Computed values

CH2OH* → CHOH* + H* step on ruthenium/silicon-terminated CsCl-type RuSi(110)
functional: harmonic transition-state theory on RPBE//rev-vdW-DF2
log10 k_fwd (s⁻¹) at 200 °C: 7.8
log10 k_fwd (s⁻¹) at 300 °C: 8.8
log10 k_fwd (s⁻¹) at 400 °C: 9.4
base-10 logarithm of the per-site reverse rate constant in s⁻¹ at 300 °C and unit coverages: 7.3

the gas-phase dissociative electron attachment e⁻ + Sc(SH)3 → Sc(SH)2⁻ + SH
functional: r²SCAN-D4//ωB97X-D3(BJ)
remark: not checked against measurements
0 K thermochemical threshold energy: 2.70 eV